DFT results

| formula | case | method | remark | electric quadrupole coupling constant C_Q of the O-17 nucleus [MHz] |
|---|---|---|---|---|
| melt-quenched amorphous InGaZnO$_4$ (quench rate 3 K/ps) | O atom (bonded to 1 In and 1 Ga at 1.78 to 2.04 Å), quenched structure 8, no defects | r2SCAN with semicore states | such values missed their lab check; a learned potential made the glass | -4.29 |